{"compound": "Al3Ga4N7", "space_group": "Cm", "system": "neutral aluminum-on-gallium antisite (site 4 of 4), 28-atom supercell, referenced to the pure elements", "method": "HSE06", "remark": "doubtful: it includes the strain energy of another functional's geometry", "E_f [eV]": -1.87}
{"compound": "AlGa2InP4(11-20)", "space_group": "P3m1", "system": "d_slab = 3.9 Å", "method": "HISS", "computed minimum direct energy gap [eV]": 3.137}